Formula  Functional  Remark  Em(Mg_Rh–V_Rh) along [11̄0] [eV]  Em(Mg_Rh–V_Rh) along [114̄] [eV]  Em^[11̄0] (Mg interstitial/interstitialcy) [eV]  Em^[114̄] (Mg interstitial/interstitialcy) [eV]
Mg transport along the Σ9 (221) symmetric [11̄0]-tilt grain boundary in face-centered cubic Rh  DFT (r2SCAN)  this method missed its lab check  1.50  2.04  0.59  1.39